Crystal, Space group, Case, Theory, Result
LaYTa2O8, No. 3, +0.5% uniaxial strain along [010], PBE, maximum first-shell La–neighbour separation r_max 2.697 Å
Cd3STe2, I-4m2, -, r2SCAN, atomic volume 31.7 Å³/atom